Calculated properties

Crystal; Space group; System; Theory; Result
intermetallic Ca4PdIn; C2/c, No. 15; (001) slab, 8.4-Å-thick slab; HSE; calculated band gap 0.00 eV
intermetallic IrIn5; Pmma, No. 51; -; HISS; density of electronic states g(E) within roughly 0.4 eV on either side of the Fermi level 0.285 states/eV per atom